DFT results

Calculations on tetragonal SrPtTe (strontium platinum telluride) [I4_1md] with r2SCAN yield a min. optical phonon freq. at Γ (imag. as negative) of 30.96 cm⁻¹. Calculations on tetragonal GaAl2P3 (gallium aluminum phosphide) [I-4m2] with PBEsol yield a min. optical phonon freq. at Γ (imag. as negative) of 106.8 cm⁻¹, a mean phonon thermal conductivity κph at a temperature of 300 K of 39.37 W/(m K), a κL (⊥ c, 300 K) of 43.83 W/(m K) and a lattice thermal conductivity (κxx + κyy + κzz)/3 at 300 K with one isotope per element of 40.18 W/(m K). Calculations on monoclinic H2 S3 Se1 Y2 [Pm] (-0.75% [010] uniaxial strain) with HSE06+D3(BJ) yield a min. optical phonon freq. at Γ (imag. as negative) of 56.65 cm⁻¹. With PET-OMat-S (machine-learned potential), we obtain for rhombohedral ordered Cd0.75Hg0.25Te [R3m] a min. optical phonon freq. at Γ (imag. as negative) of 20.08 cm⁻¹. With PBEsol, we obtain for cubic ZrCoNiZn intermetallic [F-43m] (+1% axial strain along [111] at fixed cross-section) a min. optical phonon freq. at Γ (imag. as negative) of 151.2 cm⁻¹. With MACE-MPA-0 (machine-learned potential), we obtain for trigonal As1 Ga2 In1 Sb2 [P3m1] (biaxially strained by -3% in the (10-10) plane) a min. optical phonon freq. at Γ (imag. as negative) of 33.29 cm⁻¹. With PBEsol, we obtain for Sn3Si5 [R3m] (at 8 GPa) a min. optical phonon freq. at Γ (imag. as negative) of 35.14 cm⁻¹. Calculations on cubic Li2RuIn intermetallic [F-43m] with BEEF-vdW yield a min. optical phonon freq. at Γ (imag. as negative) of 164.2 cm⁻¹. With SevenNet-l3i5+D3(BJ) (machine-learned potential), we obtain for Cd2GeO4 [C2/m] (on the lattice of Cd2SnO4) a min. optical phonon freq. at Γ (imag. as negative) of -94.19 cm⁻¹. With PET-MAD-S 1.6 (machine-learned potential), we obtain for Ti2VMo2 [R-3m] a min. optical phonon freq. at Γ (imag. as negative) of 159.3 cm⁻¹. With r2SCAN+D3(BJ), we obtain for cubic Cs2SrOsO6 (cesium strontium osmium oxide) [Fm-3m] (lattice parameters set to Rb2SrOsO6 values) a min. optical phonon freq. at Γ (imag. as negative) of 96.99 cm⁻¹, a mean electronic dielectric constant ε∞ of 4.298, a directionally averaged long-wavelength refractive index of 2.073 and a double refraction (ne − no) of 0.000. Calculations on orthorhombic CdHgZn2Te4 (cadmium mercury zinc telluride) [Amm2] with PBEsol yield a min. optical phonon freq. at Γ (imag. as negative) of 23.82 cm⁻¹, a mean phonon thermal conductivity κph at a temperature of 300 K of 2.880 W/(m K) and a lattice thermal conductivity (κxx + κyy + κzz)/3 at 300 K with one isotope per element of 2.914 W/(m K). With HSEsol, we obtain for Ga4N3As [Pmm2] a min. optical phonon freq. at Γ (imag. as negative) of 89.55 cm⁻¹. With r2SCAN, we obtain for monoclinic Lu2TaNbSe8 (lutetium tantalum niobium selenide) [C2] a min. optical phonon freq. at Γ (imag. as negative) of 58.28 cm⁻¹. Calculations on LuZr3 [P4/mmm] with PBEsol yield a min. optical phonon freq. at Γ (imag. as negative) of 65.56 cm⁻¹. With PBEsol, we obtain for orthorhombic C1 Ge8 Si1 [Imm2] a min. optical phonon freq. at Γ (imag. as negative) of 58.56 cm⁻¹. Calculations on stannite Cu2CdSnS4 (+2.4% [100] uniaxial strain) with r2SCAN yield a min. optical phonon freq. at Γ (imag. as negative) of 58.93 cm⁻¹. With PBEsol, we obtain for trigonal CsCdGaCl6 (cesium cadmium gallium chloride) [P312] (lattice parameters set to CsPbGaCl6 values) a min. optical phonon freq. at Γ (imag. as negative) of 38.20 cm⁻¹, a mean electronic dielectric constant ε∞ of 2.785, a directionally averaged long-wavelength refractive index of 1.669 and a double refraction (ne − no) of -0.148. Calculations on monoclinic SrLa2TiO6 (strontium lanthanum titanium oxide) [C2/m] with MACE-MPA-0 (machine-learned potential) yield a min. optical phonon freq. at Γ (imag. as negative) of -62.59 cm⁻¹. With MACE-MPA-0+D3(BJ) (machine-learned potential), we obtain for BiAlSe3 [R3m] a min. optical phonon freq. at Γ (imag. as negative) of 48.98 cm⁻¹. Calculations on tetragonal Ta3Nb4 intermetallic [I4/mmm] (biaxially strained by -1.5% in the (110) plane) with PET-OMat-S (machine-learned potential) yield a min. optical phonon freq. at Γ (imag. as negative) of 27.32 cm⁻¹. Calculations on tetragonal Ti2Sn intermetallic [I4/mmm] ([001], [100] shear strain component = +3.6%) with rev-vdW-DF2 yield a min. optical phonon freq. at Γ (imag. as negative) of 172.7 cm⁻¹. Calculations on TaRhRuCu [F-43m] with PET-OMat-S (machine-learned potential) yield a min. optical phonon freq. at Γ (imag. as negative) of 136.4 cm⁻¹. With PBEsol, we obtain for monoclinic Al3 As4 In2 Sb1 [Cm] a min. optical phonon freq. at Γ (imag. as negative) of 48.12 cm⁻¹. With PET-MAD-S 1.6 (machine-learned potential), we obtain for orthorhombic Li2InCl3 (lithium indium chloride) [Immm] a min. optical phonon freq. at Γ (imag. as negative) of -26.16 cm⁻¹. Calculations on PdNiAuIn [Pmmm] (-2% biaxial strain in the (001) plane) with SevenNet-0 (machine-learned potential) (remark: doubtful: it relaxed to a cell whose proportions differ from the given one's by over 8%) yield a min. optical phonon freq. at Γ (imag. as negative) of 48.52 cm⁻¹. With r2SCAN, we obtain for trigonal ordered In0.5Al0.5P [P3m1] a min. optical phonon freq. at Γ (imag. as negative) of 81.04 cm⁻¹, a mean phonon thermal conductivity κph at a temperature of 300 K of 44.39 W/(m K), a κL (⊥ c, 300 K) of 50.58 W/(m K), a c-axis lattice thermal conductivity at 300 K of 32.01 W/(m K) and a lattice thermal conductivity (κxx + κyy + κzz)/3 at 300 K with one isotope per element of 44.57 W/(m K). With LDA, we obtain for rhombohedral Pb4CdTe5 (lead cadmium telluride) [R-3m] a min. optical phonon freq. at Γ (imag. as negative) of 34.71 cm⁻¹. With PBEsol, we obtain for Hf2TaC3 [P-3m1] a min. optical phonon freq. at Γ (imag. as negative) of 106.0 cm⁻¹. Calculations on cubic LiAgS (lithium silver sulfide) [F-43m] with MACE-MPA-0 (machine-learned potential) yield a min. optical phonon freq. at Γ (imag. as negative) of 113.5 cm⁻¹. Calculations on tetragonal Ba4 Bi1 O1 Sb1 [I4mm] with PET-OMAD-S (machine-learned potential) yield a min. optical phonon freq. at Γ (imag. as negative) of 42.90 cm⁻¹, a mean phonon thermal conductivity κph at a temperature of 300 K of 0.949 W/(m K), a κL (⊥ c, 300 K) of 1.071 W/(m K), a c-axis lattice thermal conductivity at 300 K of 0.705 W/(m K) and a lattice thermal conductivity (κxx + κyy + κzz)/3 at 300 K with one isotope per element of 0.950 W/(m K). With r2SCAN, we obtain for RbNaTeCl6 [P312] (-3.6% uniaxial strain along [1-100]) a min. optical phonon freq. at Γ (imag. as negative) of 22.32 cm⁻¹, a mean electronic dielectric constant ε∞ of 2.776 and a directionally averaged long-wavelength refractive index of 1.666.